PBEsol ΔSCF on r²SCAN+rVV10 geometries gives an F atom (bonded to Ge of the surface; one of 2 alike) of reacted F2 (split into 2 × F (on Ge)) on (2×1)-reconstructed Ge(100) surface with one Ge–OH and one Ge–H per dimer, all Ge–OH on the same side of the row (adsorbed at a surface density of 0.78 × 10¹⁴ per cm²) (remark: not checked against measurements; other products may be lower) a F 1s core-level shift (CLS) from F bonded to F in the free F2 molecule of -7.74 eV.
HSE06 ΔSCF on r²SCAN+rVV10 geometries gives an F atom (in F6Mo; bonded to Mo; accepting an H bond from O; one of 4 alike) of reacted MoF6 (turned into F6MoO (with O from the slab, on Ga)) on GaN(0001), with OH on three in four of the top Ga atoms and H2O on the rest (coverage 0.95 per nm²) (remark: not checked against measurements; the slab has an unscreened polarization field; the surface is metastable, as it has a lower form; other products may be lower) a F 1s XPS chemical shift referenced to the F atom bonded to Mo in the free MoF6 molecule of -3.33 eV.
r²SCAN ΔSCF gives a complex of a hafnium dopant on a zirconium site and a fluorine dopant on an oxygen site (Hf_Zr–F_O) in monoclinic zirconia [P21/c] (charge +1, on the O site with 3 Zr at 2.05 to 2.16 Å, atom: F with 1 Hf at 2.15 Å, 2 Zr at 2.21 to 2.31 Å and 6 O at 2.51 to 2.78 Å, part of the defect) (remark: such values missed their lab check, which had only other elements) a F 1s XPS chemical shift vs. F on the O site (q = +1) of 0.02 eV, an initial-state term of ΔEB(F 1s) (reference: F on the O site, defect charge +1) of 0.00 eV and a final-state contribution to the F 1s core-level shift relative to F on the O site in charge state +1 of 0.02 eV.
HSE06 ΔSCF on r²SCAN+rVV10 geometries predicts that an F atom (bonded to Si, and to Hf of the surface; one of 2 alike) of intact adsorbed SiF4 on fluorinated m-HfO2(001) with 7.6 bridging F/nm² (adsorbed at a surface density of 0.95 × 10¹⁴ per cm²) (remark: not checked against measurements; one of several forms of this termination; the surface is metastable, as it has a lower form; at best metastable, as a reacted form is lower) has a F 1s XPS chemical shift referenced to the F atom bonded to Si in the free SiF4 molecule of -3.12 eV.
RPBE ΔSCF on r²SCAN+rVV10 geometries predicts that an F atom (in F4W; bonded to W, and to Co of the surface; one of 2 alike) of the adsorbed product of the step WF5* → WF4* + F* (earlier: WF6 dissociates at its bond to F) on bare Co(0001) (coverage 1.19 per nm²) (remark: not checked against measurements; the product may have lower forms) has a ΔBE(F 1s) vs. F bonded to W in WF6(g) (adsorbate-free surface work function Φ added) of -3.75 eV.
r²SCAN ΔSCF on r²SCAN+rVV10 geometries predicts that an F atom (in F4W; bonded to W; one of 2 alike) of the adsorbed product of the step WF5* → WF4* + F* (earlier: WF6 dissociates at its bond to F) on bare α-Al2O3(0001) (coverage 0.73 per nm²) (remark: not checked against measurements; the product may have lower forms; less sure, as electrons probably drifted into a level that the hole pulls down) has a F 1s XPS chemical shift referenced to the F atom bonded to W in the free WF6 molecule of -3.03 eV and a final-state component ΔE_final of the F 1s shift from F bonded to W in WF6 gas of -1.45 eV.
RPBE ΔSCF on r²SCAN+rVV10 geometries gives an F atom (bonded to C; one of 6 alike) of intact adsorbed hexafluorobutadiene on bare NiSi (010) substrate (Pnma axes, b < a, c) (adsorbed at a surface density of 0.89 × 10¹⁴ per cm²) (remark: not checked against measurements; the thin slab distorts; the surface is metastable, as it has a lower form; at best metastable, as a reacted form is lower) a ΔEB(F 1s) + Φ(adsorbate-free surface), relative to the average over 6 F bonded to C in gaseous C4F6 of -3.58 eV.
r²SCAN ΔSCF on r²SCAN+rVV10 geometries predicts that an F atom (bonded to Ru of the surface; F-surface Ru 2.10 Å) of reacted ClF3 (split into ClF2 (on Ru) and F (on Ru)) on H/Ru(0001) (1 ML, fcc hollow) (adsorbed at a surface density of 0.99 × 10¹⁴ per cm²) (remark: not checked against measurements; other products may be lower) has a ΔEB(F 1s) + Φ(adsorbate-free surface), relative to the average over 3 F bonded to Cl in gaseous ClF3 of -5.67 eV, an initial-state part of the F 1s shift (relative to F bonded to Cl in gaseous ClF3, a mean over 3 such atoms, after adding the adsorbate-free surface's work function) of -2.26 eV and a final-state (screening) part of the F 1s shift (relative to F bonded to Cl in gaseous ClF3, a mean over 3 such atoms, after adding the adsorbate-free surface's work function) of -3.41 eV.
PBEsol ΔSCF on r²SCAN+rVV10 geometries predicts that an F atom (in C4F5; bonded to C; F-C 1.29 Å; one of 3 alike) of reacted octafluorocyclobutane (split into C4F5 (on N and Si) and 3 × F (on Si)) on bare β-Si3N4(0001) (coverage 0.67 per nm²) (remark: not checked against measurements; the surface is metastable, as it has a lower form; other products may be lower) has a F 1s XPS chemical shift referenced to the F atom bonded to C in the free C4F8 molecule of -0.80 eV.
PBEsol ΔSCF on r²SCAN+rVV10 geometries predicts that an F atom (bonded to Ta, and to Ti of the surface; one of 4 alike) of intact adsorbed TaF5 on bare TiN(100) (coverage 0.86 per nm²) (remark: not checked against measurements) has a ΔEB(F 1s) + Φ(adsorbate-free surface), relative to the average over 5 F bonded to Ta in gaseous TaF5 of -4.38 eV.
r²SCAN ΔSCF on r²SCAN+rVV10 geometries gives an F atom (bonded to C; F-C 1.35 Å; one of 2 alike) of intact adsorbed hexafluorobutadiene on clean Cu(111) surface (adsorbed at a surface density of 1.14 × 10¹⁴ per cm²) (remark: not checked against measurements) an EB(F 1s) plus adsorbate-free surface work function, minus EB of F bonded to C in gaseous C4F6 (F–C 1.35 Å) of -2.22 eV, an initial-state part of the F 1s shift (relative to F bonded to C in gaseous C4F6, F-C 1.35 Å, after adding the adsorbate-free surface's work function) of 0.42 eV and a final-state (screening) part of the F 1s shift (relative to F bonded to C in gaseous C4F6, F-C 1.35 Å, after adding the adsorbate-free surface's work function) of -2.64 eV.
HSE06 ΔSCF on r²SCAN+rVV10 geometries predicts that an F atom (bonded to Ta; accepting an H bond from O; one of 4 alike) of intact adsorbed TaF5 on α-cristobalite SiO2(101) slab terminated by 2.4 Me3SiO and 2.4 OH groups per nm² of surface (adsorbed at a surface density of 0.61 × 10¹⁴ per cm²) (remark: not checked against measurements; one of several forms of this termination) has a ΔBE F 1s vs. gaseous TaF5 reference averaged over 5 F atoms bonded to Ta of -2.51 eV.
r²SCAN ΔSCF on r²SCAN+rVV10 geometries gives an F atom (bonded to C; one of 6 alike) of intact adsorbed hexafluoroacetylacetone (enol) on pristine RuAl(110) (adsorbed at a surface density of 1.00 × 10¹⁴ per cm²) (remark: not checked against measurements) a core-level F 1s binding-energy shift (relative to F bonded to C in gaseous Hhfac, a mean over 6 such atoms, after adding the adsorbate-free surface's work function) of -2.29 eV, an initial-state part of the F 1s shift (relative to F bonded to C in gaseous Hhfac, a mean over 6 such atoms, after adding the adsorbate-free surface's work function) of -0.33 eV and a final-state (screening) part of the F 1s shift (relative to F bonded to C in gaseous Hhfac, a mean over 6 such atoms, after adding the adsorbate-free surface's work function) of -1.96 eV.
HSE06 ΔSCF on r²SCAN+rVV10 geometries gives an F atom (in ClF2; bonded to Cl; accepting an H bond from O) of reacted ClF3 (split into ClF2 (on O and Zn) and F (on Zn)) on hydroxylated w-ZnO(0001) with a bridging OH coverage of 5.6 nm⁻² (adsorbed at a surface density of 0.92 × 10¹⁴ per cm²) (remark: not checked against measurements; the slab has an unscreened polarization field; other products may be lower; less sure, as electrons probably drifted into a level that the hole pulls down) a ΔBE F 1s vs. gaseous ClF3 reference averaged over 3 F atoms bonded to Cl of -5.04 eV.
HSE06 ΔSCF on r²SCAN+rVV10 geometries predicts that an F atom (bonded to In of the surface) of reacted SF6 (split into F3S (with no bond to the surface), F (on In), F (on As) and F (on Ga)) on pristine In0.5Ga0.5As(110) (adsorbed at a surface density of 0.69 × 10¹⁴ per cm²) (remark: not checked against measurements; the alloy is an ordered stand-in; other products may be lower) has a F 1s XPS chemical shift referenced to the F atom bonded to S in the free SF6 molecule of -5.80 eV.
r²SCAN ΔSCF on r²SCAN+rVV10 geometries gives an F atom (in C5H2F6O2; bonded to C; one of 6 alike) of reacted hexafluoroacetylacetone (enol) (inserted into a surface Ge-Si bond) on (100) surface of Si0.5Ge0.5 with each dimer capped by OH at silicon and H at germanium, the groups alternating sides along the row (adsorbed at a surface density of 0.82 × 10¹⁴ per cm²) (remark: not checked against measurements; one random arrangement of the alloy; other products may be lower) a F 1s binding energy shift with respect to F bonded to C in Hhfac vapor, average of 6 like atoms of -2.08 eV, an initial-state part of the F 1s shift (relative to F bonded to C in gaseous Hhfac, a mean over 6 such atoms) of -1.00 eV and a final-state (screening) part of the F 1s shift (relative to F bonded to C in gaseous Hhfac, a mean over 6 such atoms) of -1.08 eV.